[PBE0-D3(BJ)//ωB97X-D3(BJ)] gas-phase dissociation Hf(NEt2)2 → Hf(NEt2) + NEt2 (remark: not checked against measurements): energy required to break the bond at T = 0 K = 3.63 eV
[ωB97M-V//ωB97X-D3(BJ)] removal of C2H4 from gaseous Rh(C2H4)2 to leave Rh(C2H4) (remark: not checked against measurements): energy required to break the bond at T = 0 K = 1.37 eV
[PBE0-D3(BJ)//ωB97X-D3(BJ)] gas-phase dissociation dmamp → CH2NMe2 + Me2CO, parent molecule: 1-dimethylamino-2-methyl-2-propoxyl radical (remark: not checked against measurements): energy required to break the bond at T = 0 K = -0.16 eV
[PBE0-D3(BJ)//ωB97X-D3(BJ)] gas-phase dissociation Si(OMe)2(OiPr) → Si(OMe)2 + OiPr (remark: not checked against measurements): energy required to break the bond at T = 0 K = 2.86 eV
[ωB97M-V//ωB97X-D3(BJ)] gas-phase bond fission of SiHBrI2 yielding SiHI2 + Br (remark: not checked against measurements): energy required to break the bond at T = 0 K = 3.73 eV
[r²SCAN-D4//ωB97X-D3(BJ)] the gas-phase dissociation HCHO → HCO + H (remark: not checked against measurements): energy required to break the bond at T = 0 K = 3.56 eV
[PBE0-D3(BJ)//ωB97X-D3(BJ)] gas-phase dissociation Sn(acac)2 → Sn(acac) + acac, acac: acetylacetonato (remark: not checked against measurements): energy required to break the bond at T = 0 K = 3.46 eV
[CCSD(T)//ωB97X-D3(BJ)] removal of NH2 from gaseous GeCl(NH2) to leave GeCl (remark: not checked against measurements): energy required to break the bond at T = 0 K = 3.78 eV
[ωB97M-V//ωB97X-D3(BJ)] removal of O2CH from gaseous Rh(O2CH)2 to leave Rh(O2CH) (remark: not checked against measurements): energy required to break the bond at T = 0 K = 3.94 eV
[PBE0-D3(BJ)//ωB97X-D3(BJ)] gas-phase bond fission of RuCl2(CO)2 yielding RuCl(CO)2 + Cl (remark: not checked against measurements): energy required to break the bond at T = 0 K = 2.83 eV
[PBE0-D3(BJ)//ωB97X-D3(BJ)] gas-phase bond fission of CHF2CF2CHF2 yielding CHF2CFCHF2 + F, parent molecule: 1,1,2,2,3,3-hexafluoropropane (remark: not checked against measurements): energy required to break the bond at T = 0 K = 4.83 eV
[B2GP-PLYP-D3(BJ)//ωB97X-D3(BJ)] the gas-phase dissociation ReO(NH2) → ReO + NH2 (remark: not checked against measurements; a ground state's spin is unsure; lacks the spin-orbit correction): energy required to break the bond at T = 0 K = 4.28 eV
[B2GP-PLYP-D3(BJ)//ωB97X-D3(BJ)] gas-phase bond fission of NH2OH yielding H2NO + H, parent molecule: hydroxylamine (remark: not checked against measurements): energy required to break the bond at T = 0 K = 3.09 eV
[B2GP-PLYP-D3(BJ)//ωB97X-D3(BJ)] removal of NO from gaseous Mo(CO)(NO) to leave Mo(CO) (remark: not checked against measurements; a ground state's spin is unsure; spin-contaminated): energy required to break the bond at T = 0 K = 2.84 eV
[CCSD(T)//ωB97X-D3(BJ)] gas-phase dissociation AlMe(tBu) → AlMe + tBu (remark: not checked against measurements): energy required to break the bond at T = 0 K = 1.33 eV
[PBE0-D3(BJ)//ωB97X-D3(BJ)] the gas-phase dissociation CClBrI → CBrI + Cl (remark: not checked against measurements): energy required to break the bond at T = 0 K = 3.24 eV